Formula & System & Functional & Remark & Result \\
\hline
β-Si$_3$N$_4$(0001) (NH$_2$: 6.0/nm², NH: 6.0/nm²) & reaction N-H* + Ta(NtBu)(NMe2)3 → N-Ta(NtBu)(NMe2)2* + HNMe2 (first ligand exchange), computational cell spanning 1.50 nm^2 & transition-state theory on HSE06-D3(BJ)//r2SCAN+rVV10 & r2SCAN+rVV10 missed its lab check on barriers & log10 of the rate constant (s⁻¹) for reaction from the adsorbed state at 100 °C 3.7; log10 of the rate constant (s⁻¹) for reaction from the adsorbed state at 200 °C 5.6; log10 of the rate constant (s⁻¹) for reaction from the adsorbed state at 300 °C 6.8; log10 of the rate constant (s⁻¹) for reaction from the adsorbed state at 400 °C 7.7 \\
α-cristobalite SiO2(101) with 4.9 single silanols per nm² & etch step (*NH)2(*O)SiF + HF(g) + H2O(g) → (*NH)2SiF2 + *OH + H2O(g) (HF breaking the Si-O back bond, with H2O as the proton's relay; NH in place of two of the site's O neighbours), 1.63 nm² cell & transition-state theory on HSE06-D3(BJ)//r2SCAN+rVV10 with a ωB97M-V cluster correction & r2SCAN+rVV10 missed its lab check on barriers; a lower path may exist & log10 of the rate constant in s⁻¹ for reaction from the adsorbed state at 25 °C -21.3; log10 of the rate constant in s⁻¹ for reaction from the adsorbed state at 250 °C -7.5; log10 of the rate constant in s⁻¹ for reaction from the adsorbed state at 600 °C -0.2 \\
hydroxylated α-Al2O3(0001), with 15.3 bridging OH per nm² & reaction O-H* + (O)2AlMe* → (O)3Al* + CH4 (later ligand exchange; following O-H* + AlMe3 → O-AlMe2* + CH4 and then O-H* + O-AlMe2* → (O)2AlMe* + CH4; the grafted Al is bonded to two O and one OH of the surface), 1.37 nm² cell & transition-state theory on rev-vdW-DF2//r2SCAN+rVV10 & r2SCAN+rVV10 missed its lab check on barriers & log10 of the rate constant in s⁻¹ at 100 °C 0.6; log10 of the rate constant in s⁻¹ at 200 °C 3.3; log10 of the rate constant in s⁻¹ at 300 °C 5.0; log10 of the rate constant in s⁻¹ at 400 °C 6.2 \\
2×1-reconstructed clean Si(001) & reaction GeH3CH3(g) → GeH2CH3* + H* (dissociative adsorption) at neighbouring atoms of two dimers in one row (bare Si and bare Si), 2.36 nm² simulation cell & transition-state theory on HSE06-D3(BJ)//r2SCAN+rVV10 & r2SCAN+rVV10 missed its lab check on barriers & log10 of the rate constant in s⁻¹ from the adsorbed state at 800 °C 9.9 \\